Computed values

According to PET-OMAD-S (machine-learned potential), CaPdCu$_{4}$ in F$\bar{4}$3m, #216 has a longitudinal sound velocity v$_{l}$ (polycrystalline) of 4.646 km s⁻¹, a speed of sound (shear waves, polycrystal) of 2.381 km s⁻¹ and a Debye temperature derived from elastic moduli of 328.8 K.
At the rVV10 level, ordered AlSCl$_{0.5}$Br$_{0.5}$ in Cm, #8 shows a lowest zone-center optical phonon frequency (negative if imaginary) of 52.46 cm-1.
At the HSE03 level, hexagonal ZrO in P-62m shows a lowest zone-center optical phonon frequency (negative if imaginary) of 194.4 cm-1.
According to vdW-DF3-opt1, SrLa$_{2}$Hg$_{3}$ in P4/mmm, #123 has a N(E) within ~0.2 eV of E$_{F}$ of 1.011 states/eV per atom.
According to r2SCAN+SOC, BaSrGa2Si2 in P4mm has a mean atomic volume of 26 Å³/atom.
According to PBEsol, HfZrIn in P4/nmm, #129 has an E$_{f}$ of -0.2 eV atom⁻¹.
According to PET-OMAD-S (machine-learned potential), CsGeH3 in R3m has a Hill shear modulus of 6.41 GPa, an isotropic Young's modulus in the Voigt–Reuss–Hill (VRH) scheme of 15.82 GPa, a C11 of 17.38 GPa, a C12 of 6.38 GPa, a C13 of 3.18 GPa and a C33 of 30.41 GPa.
At the HSE06 level, CaAlGaSe$_{4}$ in Ama2, #40 (remark: doubtful: it includes the strain energy of another functional's geometry) shows an E$_{f}$ of -1.3 eV atom⁻¹.
According to PBEsol, ordered ThNI$_{0.75}$Br$_{0.25}$ in I4mm, #107 has an E$_{f}$ of -2.0 eV atom⁻¹.
At the PBEsol level, Al7As5Sb2 in R3m (at 6 GPa) (remark: without LO-TO splitting) shows a highest phonon wavenumber at q = 0 (without LO–TO splitting) of 411 cm-1.
According to r²SCAN, Cu$_{3}$Rh$_{2}$Pt in P3m1, #156 (lattice parameters set to Ru$_{3}$Rh$_{2}$Pt values) has a N(E) within ~0.2 eV of E$_{F}$ of 0.874 states/eV per atom, a spin polarization near E$_{F}$ of -30.94 %, a maximum local spin moment of 0.664 μB, a direction-averaged ω$_{p}$ of 5.787 eV, a Drude ħω_p (ab-plane component) of 6.266 eV and an ω$_{p}$ ∥ c of 4.686 eV.
At the PET-MAD-S 1.6 (machine-learned potential) level, Ca$_{2}$AuCuP$_{2}$ in P$\bar{6}$m2, #187 shows an E$_{f}$ of -1.0 eV atom⁻¹.
At the PBEsol level, Mg$_{2}$LaYSc$_{2}$Pt$_{4}$ in C222, #21 shows a mean atomic volume of 21 Å³/atom.
At the PBEsol level, ScGaBi$_{2}$S$_{6}$ in Pm, #6 shows an E$_{f}$ of -0.8 eV atom⁻¹.
According to PET-MAD-S 1.6 (machine-learned potential), BaGeO$_{3}$ in R$\bar{3}$, #148 (biaxial ε$_{∥}$ = +0.5%, (11$\bar{2}$0) plane) has a mean atomic volume of 14 Å³/atom.
According to HISS, HfZrInGa in P4mm has a calculated energy band gap of 0.0 eV.